Formula & Space group & Functional & Result & measured \\
\hline
Ag$_2$BeSiO$_4$ & Pca2$_1$, #29 & r2SCAN shifted to the HSE06 gap & long-wavelength limit of the optical refractive index n$_∞$ 1.94; electronic contribution to the dielectric constant 3.76; RI at 589 nm 1.99; birefringence Δn at long wavelengths 0.013; double refraction for 589 nm light 0.021; E$_{onset}$ (direct absorption, α = 1/μm) 3.15 eV & - \\
RbPu(CO$_3$)$_2$ & C2/c, #15 & r2SCAN shifted to the HSE06 gap & long-wavelength limit of the optical refractive index n$_∞$ 1.65; electronic contribution to the dielectric constant 2.71; RI at 589 nm 1.66; birefringence Δn at long wavelengths 0.101; double refraction for 589 nm light 0.107; Abbe value 50 & - \\
CsAgSnBr$_6$ & P312, #149 & r2SCAN+rVV10 shifted to the HSE06 gap & long-wavelength limit of the optical refractive index n$_∞$ 1.81; electronic contribution to the dielectric constant 3.29; RI at 589 nm 1.87; birefringence Δn at long wavelengths 0.022; double refraction for 589 nm light 0.031; E$_{onset}$ (direct absorption, α = 1/μm) 2.57 eV & - \\
CH$_3$Cl & Cmc2$_1$, #36 & r2SCAN+rVV10 shifted to the HSE06 gap & long-wavelength limit of the optical refractive index n$_∞$ 1.59; electronic contribution to the dielectric constant 2.54; RI at 589 nm 1.61; birefringence Δn at long wavelengths 0.089; double refraction for 589 nm light 0.094; Abbe value 63 & - \\
ordered AlSI$_{0.5}$Br$_{0.5}$ & Cm, #8 & r2SCAN+rVV10 shifted to the HSE06 gap & long-wavelength limit of the optical refractive index n$_∞$ 2.01; electronic contribution to the dielectric constant 4.04; RI at 589 nm 2.07; birefringence Δn at long wavelengths 0.139; double refraction for 589 nm light 0.152; Abbe value 25 & - \\
Ce$_2$InBr$_8$ & C2/m, #12 & r2SCAN+U shifted to the HSE06 gap & long-wavelength limit of the optical refractive index n$_∞$ 2.47; electronic contribution to the dielectric constant 6.10; RI at 589 nm 2.02; birefringence Δn at long wavelengths 0.570; double refraction for 589 nm light 0.307; E$_{onset}$ (direct absorption, α = 1/μm) 0.89 eV & - \\
NASICON-type cesium zirconium phosphate & - & r2SCAN shifted to the HSE06 gap & long-wavelength limit of the optical refractive index n$_∞$ 1.69; electronic contribution to the dielectric constant 2.85; RI at 589 nm 1.71; birefringence Δn at long wavelengths 0.029; double refraction for 589 nm light 0.030; Abbe value 50 & - \\
Sr$_4$FeSbO$_8$ & Cmmm, #65 & r2SCAN+U shifted to the HSE06 gap & long-wavelength limit of the optical refractive index n$_∞$ 1.91; electronic contribution to the dielectric constant 3.66; RI at 589 nm 1.96; birefringence Δn at long wavelengths 0.042; double refraction for 589 nm light 0.049; Abbe value 30 & - \\
SrAl2O4 & C2 & r2SCAN shifted to the HSE06 gap & long-wavelength limit of the optical refractive index n$_∞$ 1.63; electronic contribution to the dielectric constant 2.65; RI at 589 nm 1.64; birefringence Δn at long wavelengths 0.017; double refraction for 589 nm light 0.017; Abbe value 60 & SrAl2O4 (P21): refractive index = 1.663 (at 589 nm, greatest principal value) \\
Al$_2$SnO(BO$_3$)$_2$ & R32, #155 & r2SCAN shifted to the HSE06 gap & long-wavelength limit of the optical refractive index n$_∞$ 1.71; electronic contribution to the dielectric constant 2.92; RI at 589 nm 1.74; birefringence Δn at long wavelengths 0.057; double refraction for 589 nm light 0.067; Abbe value 29 & - \\
ordered Rb$_{0.5}$K$_{0.5}$GaCl$_4$ & R-3, #148 & r2SCAN+rVV10 shifted to the HSE06 gap & long-wavelength limit of the optical refractive index n$_∞$ 1.64; electronic contribution to the dielectric constant 2.71; RI at 589 nm 1.67; birefringence Δn at long wavelengths 0.004; double refraction for 589 nm light 0.005; Abbe value 46 & - \\
La$_8$O$_8$Te$_3$Se & P4/mmm, #123 & r2SCAN shifted to the HSE06 gap & long-wavelength limit of the optical refractive index n$_∞$ 2.43; electronic contribution to the dielectric constant 5.89; RI at 589 nm 2.59; birefringence Δn at long wavelengths 0.134; double refraction for 589 nm light 0.200; Abbe value 10 & - \\
Na3InCr2Se6 & C2/m & r2SCAN shifted to the HSE06 gap & long-wavelength limit of the optical refractive index n$_∞$ 2.73; electronic contribution to the dielectric constant 7.46; RI at 589 nm 3.31; birefringence Δn at long wavelengths 0.283; double refraction for 589 nm light 0.579; E$_{onset}$ (direct absorption, α = 1/μm) 2.16 eV & - \\
RbNaTeCl$_6$ & P312, #149 & r2SCAN shifted to the HSE06 gap + SOC & long-wavelength limit of the optical refractive index n$_∞$ 1.87; electronic contribution to the dielectric constant 3.51; RI at 589 nm 1.97; birefringence Δn at long wavelengths 0.003; double refraction for 589 nm light 0.007; Abbe value 11 & - \\
Zn$_2$Mn$_3$O$_8$ & P6$_3$mc, #186 & r2SCAN+U shifted to the HSE06 gap & long-wavelength limit of the optical refractive index n$_∞$ 2.38; electronic contribution to the dielectric constant 5.66; RI at 589 nm 2.52; birefringence Δn at long wavelengths 0.200; double refraction for 589 nm light 0.226; Abbe value 12 & - \\
LaHo3S6 & P21/m & r2SCAN shifted to the HSE06 gap & long-wavelength limit of the optical refractive index n$_∞$ 2.49; electronic contribution to the dielectric constant 6.18; RI at 589 nm 2.65; birefringence Δn at long wavelengths 0.023; double refraction for 589 nm light 0.028; E$_{onset}$ (direct absorption, α = 1/μm) 2.57 eV & - \\